Computed values

Calculations on interstitial Al in GaAlSb2 in R3m with HSE06 (remark: further charges may be stable) yield a charge-state transition level (+/0) referenced to the VBM of 1.05 eV and a charge-state transition level (+/0) under the CBM of 0.00 eV. Calculations on Te on Ge's site in Ge3TeSe2 in P3m1 (site 1b at 1/3 2/3 0.32) with r²SCAN+rVV10 with HSE06 band edges (remark: further charges may be stable) yield a charge-state transition level (2+/0) referenced to the VBM of 0.27 eV and a charge-state transition level (2+/0) under the CBM of 0.43 eV. With HSE06, we obtain for the H interstitial in Ho3LiGe2O8F2 in C2/c, #15 (remark: 4f levels left out) a charge-state transition level (+/-) referenced to the VBM of 4.25 eV and a charge-state transition level (+/-) under the CBM of 1.93 eV. With r²SCAN+rVV10 with HSE06 band edges, we obtain for the H interstitial in HfS3 in P2_1/m, #11 a charge-state transition level (+/-) referenced to the VBM of 1.03 eV and a charge-state transition level (+/-) under the CBM of 0.94 eV. With r2SCAN, we obtain for a substitutional Fe impurity at the Ga site paired with a substitutional Mg impurity at the Ga site in wurtzite GaN in P6_3mc, #186 a charge-state transition level (0/-) referenced to the VBM of 0.53 eV. Calculations on K on Ba's site in Ba3As2P4O16 in C2/c (site 8f at 0.21 0.07 0.77) with HSE06 (remark: further charges may be stable) yield a charge-state transition level (0/-) referenced to the VBM of 0.66 eV and a charge-state transition level (0/-) under the CBM of 5.51 eV. With r²SCAN with HSE06 band edges, we obtain for a vacant O site in ZrCa2O4 in Pbam, #55 (site 4g at 0.23 0.04 0) (remark: further charges may be stable) a charge-state transition level (2+/+) referenced to the VBM of 3.19 eV, a charge-state transition level (2+/+) under the CBM of 2.27 eV, a charge-state transition level (+/0) referenced to the VBM of 4.14 eV and a charge-state transition level (+/0) under the CBM of 1.33 eV. With HSE06, we obtain for a substitutional Ga impurity at the Si site paired with a substitutional P impurity at the Si site in low quartz (SiO2) a charge-state transition level (+/0) referenced to the VBM of 0.48 eV and a charge-state transition level (+/0) under the CBM of 7.31 eV. Calculations on a vacant Zn site in Zn2Cu2Ca3As4 in P-3m1, #164 with r²SCAN with HSE06 band edges yield a charge-state transition level (0/-) referenced to the VBM of 0.01 eV, a charge-state transition level (0/-) under the CBM of 0.66 eV, a charge-state transition level (-/2-) referenced to the VBM of 0.04 eV and a charge-state transition level (-/2-) under the CBM of 0.63 eV. Calculations on a substitutional Sr impurity at the K site in UK2O4 in I4/mmm, #139 with r²SCAN with HSE06 band edges yield a charge-state transition level (+/0) referenced to the VBM of 2.79 eV and a charge-state transition level (+/0) under the CBM of 1.13 eV. With r²SCAN with HSE06 band edges, we obtain for P on S's site in Na2Cu4S3 in C2/m (site 4i at 0.03 0 0.77) a charge-state transition level (0/-) referenced to the VBM of 0.20 eV and a charge-state transition level (0/-) under the CBM of 0.58 eV. Calculations on a vacant O site in ordered Mg0.75Zn0.25O in P4/mmm, #123 (site 1d at 0.5 0.5 0.5) with DD-RSH-CAM yield a charge-state transition level (2+/+) referenced to the VBM of 3.36 eV, a charge-state transition level (2+/+) under the CBM of 3.14 eV, a charge-state transition level (+/0) referenced to the VBM of 3.74 eV, a charge-state transition level (+/0) under the CBM of 2.76 eV, a charge-state transition level (0/-) referenced to the VBM of 6.40 eV and a charge-state transition level (0/-) under the CBM of 0.09 eV.